PBE+D3(BJ) predicts that a 2D sheet of zirconium ditelluride has a formation enthalpy of -0.7 eV per atom.